Calculated properties

SnMgCa (space group Pnma), 119Sn Mössbauer parameters
functional: r2SCAN
Sn Mössbauer shift δ (w.r.t. CaSnO3 or SnO2): 1.77 mm/s
Sn quadrupole splitting: -0.64 mm/s
principal component of the electric field gradient at the tin site: 7.63 ×10²¹ V/m²
EFG asymmetry (Sn): 0.23

Sn2IrSc (space group Cmcm), 119Sn Mössbauer parameters
functional: r2SCAN
Sn Mössbauer shift δ (w.r.t. CaSnO3 or SnO2): 1.57 mm/s
Sn quadrupole splitting: -0.97 mm/s
principal component of the electric field gradient at the tin site: 11.6 ×10²¹ V/m²
EFG asymmetry (Sn): 0.23